InZnFe$_4$Ti$_6$ (space group I4/mmm) / r2SCAN / DOS within ~0.4 eV of E$_F$ 0.596 states/eV per atom / ω$_{max}$(Γ) of the simulation cell 351.9 cm^-1 / ΔH$_{mix}$ relative to Ti$_3$Fe$_2$Zn (P4/mmm) and Ti$_3$Fe$_2$In (P4/mmm) 18.62 meV atom⁻¹
Ti$_5$MoN$_6$ (space group P4/mmm) / r2SCAN+SOC / DOS within ~0.4 eV of E$_F$ 0.470 states/eV per atom
VHfCo$_2$ (space group P4/mmm) / HSE06 / DOS within ~0.4 eV of E$_F$ 0.351 states/eV per atom / DOS spin polarization near E$_F$ 31.98 % / ω$_{max}$(Γ) of the simulation cell 247.7 cm^-1 / highest spin moment of any atom 1.572 μB / ΔH$_{mix}$ relative to CoV (Pm$\bar{3}$m) and CoHf (Pm$\bar{3}$m) 41.52 meV atom⁻¹
B6N5As (space group Pmm2) / MS0 / DOS within ~0.4 eV of E$_F$ 0.023 states/eV per atom